Calculated properties

When the (3 1 0) surface of quadruple perovskite CaCu3Mn4O12 (terminated by 2 Cu (out of Cu2Mn2) over 3 O, from the bulk band edges) is calculated with r2SCAN meta-GGA, the VBM depth below vacuum is 4.84 eV.

When C on N's site in Sr5Ge2N6 (space group C2/c) (site 8f at 0.22 0.07 0.44) is calculated with r2SCAN with HSE06 band edges, the charge-state transition level (0/+) referenced to the VBM is 0.23 eV, the charge-state transition level (0/+) under the CBM is 2.28 eV, the charge-state transition level (-/0) referenced to the VBM is 1.44 eV and the charge-state transition level (-/0) under the CBM is 1.07 eV.

When Na migration by the interstitial mechanism in Ge (diamond-cubic, charge +1) is calculated with r2SCAN meta-GGA, the 3D migration barrier is 0.97 eV.

We ran r2SCAN meta-GGA on the (1 0 0) surface of tetragonal PtSe (space group P4_2/mmc, no. 131) (terminated by half a layer of PtSe2 over Pt, from the bulk band edges) and found that its VBM depth below vacuum is 5.79 eV.

When Al on Zn's site in ZnRh2O4 (space group Fd-3m) is calculated with HSE06 hybrid DFT (remark: further charges may be stable), the charge-state transition level (0/+) referenced to the VBM is 2.64 eV and the charge-state transition level (0/+) under the CBM is 0.26 eV.

When the (1 0 3) surface of tetragonal In7LaPt2 (space group I4/mmm, no. 139) (terminated by half a layer of La over In) is calculated with r2SCAN meta-GGA, the direction-averaged surface stress (tensile positive) is 1.1 N/m.

We ran HSE06 hybrid DFT on the (1 0 -2) surface of monoclinic ScTe3Y (space group P2_1/m, no. 11) (terminated by Te over YTe, Sc and Te, from the bulk band edges) and found that its electron affinity (EA) is 4.97 eV.

When the (1 0 0) surface of tetragonal As2CuGd (space group P4/nmm, no. 129) (terminated by As2CuGd over As2CuGd) is calculated with r2SCAN meta-GGA, the direction-averaged surface stress (tensile positive) is 0.1 N/m.

When a dilute Ge solute in Mo3Co2N (space group P4132) is calculated with r2SCAN meta-GGA (remark: it replaces Co), the dissolution enthalpy under solute-saturated conditions is -0.11 eV and the volume change of the host lattice is 1.3 Å³ per solute atom.

When the (110) surface of eta-Nb3Fe3N (space group Fd-3m) (ending in Nb2Fe3N over Fe and, on the other side, ending in Fe over 2 Nb) is calculated with r2SCAN meta-GGA, the mean surface energy γ is 2.67 J m-2 and the tensile surface stress averaged over both faces and all in-plane directions is 1.9 N/m.

When P_{S} in monoclinic SSe2 (space group C2, no. 5) is calculated with HSE06 hybrid DFT, the charge-state transition level (-/0) referenced to the VBM is 1.00 eV and the charge-state transition level (-/0) under the CBM is 1.05 eV.

We ran HSE06 hybrid DFT on Va_{Sb} in monoclinic BiSb7Te12 (space group C2/m, no. 12) (8j, frac. coords. 0.15 0.38 0.19) and found that its charge-state transition level (-/0) referenced to the VBM is 0.00 eV, its charge-state transition level (-/0) under the CBM is 0.48 eV, its charge-state transition level (2-/-) referenced to the VBM is 0.00 eV, its charge-state transition level (2-/-) under the CBM is 0.48 eV, its charge-state transition level (3-/2-) referenced to the VBM is 0.00 eV and its charge-state transition level (3-/2-) under the CBM is 0.48 eV.